Computed values

Compound  Space group  Method  DOS within ~0.4 eV of EF [states/eV per atom]
TaNbWSi₆  Fmm2  DFT-PBEsol  0.257